Simulation summary

compound & space group & method & result \\
\hline
orthorhombic Fe$_5$Rh$_6$Pt & Cmmm & r2SCAN & volume 14 Å³/atom \\
hexagonal Mg$_2$RuGa$_3$ & P6$_3$/mmc & r2SCAN & electrons per atom (filled shells, Ru 4d) 7.7; band centre from the Fermi level (filled shells, Ru 4d) -2.18 eV; electrons per atom (filled shells, Ga 4s) 1.1; band centre from the Fermi level (filled shells, Ga 4s) -6.91 eV; electrons per atom (filled shells, Ga 4p) 2.6; band centre from the Fermi level (filled shells, Ga 4p) -3.85 eV \\